Crystal; Case; Theory; Remark; Donor level (0/1+) above E_v [eV]; Donor level (0/1+) below E_c [eV]; Acceptor level (1-/0) above E_v [eV]; Acceptor level (1-/0) below E_c [eV]; Double acceptor level (2-/1-) above E_v [eV]; Double acceptor level (2-/1-) below E_c [eV]
a-Si-N-O (40 at.% N and 20 at.% O, balance Si); Bi_{Si}, mean across sites; HSE06; "this method failed its lab check in oxides; a learned potential made the glass"; 1.29; 3.39; 1.05; 3.64; 4.12; 0.57